First-principles data

Formula; Space group; System; Theory; Remark; Work function [eV]; measured
rock-salt TiN; Fm-3m; (001) surface, 6.3 Å film; DFT-LDA; -; 3.17; TiN (Fm-3m): work function = 4.6 eV
InCrFe2O4Cl4; -; nanosheet; DFT (PBE); "not the ground state; doubtful"; 5.95; -
FeNi2; No. 139; (1 0 0) surface plane, 5.0 Å film; DFT (PBE); -; 4.37; -
Ta2CrSi6; No. 21; (0 0 1) surface plane, 19.4 Å film; DFT (PBE); doubtful; 4.02; -
BiTaS2Se2; Cm; sheet, 1 layer; DFT-LDA; -; 5.82; -
Pt3TeSSe4; Cm; (010) surface, 5.7 Å film; r2SCAN meta-GGA; -; 5.47; -
ordered Ba0.8Sr0.2; -; thin (100)-oriented layer, about 11 Å thick ({210} on the underlying cubic axes), with Ca for the outermost Ba; DFT (PBEsol); -; 2.60; -
TlBiTe2; R-3m; (11-20) surface, 11.2 Å film; DFT (PBE); doubtful; 4.19; -
hexagonal Pd2Si; -; (10-10) surface plane, 22.2 Å film; DFT (PBEsol); -; 4.70; Pd2Si (P-62m): work function = 5.1 eV (approximate mid-value of reported values)
ScGe; No. 63; (0 1 0) surface plane, 10.1 Å film; DFT (PBE); -; 2.84; -
rock-salt HfC; No. 225; (0 0 1) surface plane, 4.6 Å film; WC; -; 2.94; HfC (Fm-3m): work function = 3.47 eV (298 K)
CoFe; -; thin (010)-oriented layer, about 10 Å thick ({110} on the underlying cubic axes); DFT (PBEsol); -; 5.07; -
FeB-type HfSi; -; (0 0 1) surface plane, 13.0 Å film; WC; -; 4.22; -
YNiSi3; No. 65; (1 0 0) surface plane, 7.8 Å film; DFT (PBE); -; 4.26; -
RuNi; No. 166; (10-10) surface plane, 3.8 Å film; r2SCAN meta-GGA; -; 4.70; -
PdNiSi2; No. 31; (0 1 0) surface plane, 10.7 Å film; DFT-LDA; -; 4.95; -
h-TiAl2; -; (0 1 0) surface plane, 12.1 Å film; DFT (PBE); -; 4.26; -
AuAg; No. 166; (10-11) surface plane, 10.1 Å film; DFT (PBE); -; 4.77; -
MnP-type NiSi; -; (1 0 0) surface plane, 7.7 Å film; DFT (PBE); -; 4.80; NiSi (Pnma): work function = 4.84 eV
trigonal Te; No. 152; (0001) surface plane, 9.9 Å film; r²SCAN+rVV10; -; 4.73; Te (A8, P3121): work function = 4.76 eV (photoelectric)
NiFe; -; (001) film, about 9 Å thick ({110} on the underlying cubic axes), with Ru for the outermost Fe; r2SCAN meta-GGA; -; 4.33; -
MoP; -; (10-10) film, about 8 Å thick; DFT-LDA; -; 5.02; -
Mo2S2SeTe; -; arsenic atom occupying a selenium lattice site (As(Se)) in a sheet, 25% As; DFT (PBE); doubtful; 4.86; -
ordered Ta0.5Nb0.5N; No. 44; (1 0 0) surface plane, 7.4 Å film; r2SCAN meta-GGA; -; 4.37; -